Calculated properties

PBE0-D3(BJ) gives gaseous BMe3(thf) (thf: tetrahydrofuran) an electric dipole moment of 4.73 D, an energy of the highest occupied molecular orbital of -7.28 eV, a calculated HOMO–LUMO gap of 6.90 eV, a ZPE of 615.7 kJ/mol, an entropy at 298 K and standard pressure of 432 J/(mol K) and a harmonic frequency of the mode with the highest IR intensity of 3086 cm-1.
scalar-relativistic r2SCAN gives a two-atom system of uncharged O and W in free space (μ < 0 if W is δ−, lowest-energy electronic solution found) a net electric dipole at a pair distance of 1.1 Å of -2.43 D, a net electric dipole at a pair distance of 1.2 Å of -1.29 D, a net electric dipole at a pair distance of 1.3 Å of -0.30 D, a net electric dipole at a pair distance of 1.4 Å of 0.55 D and a net electric dipole at a pair distance of 1.5 Å of 1.29 D.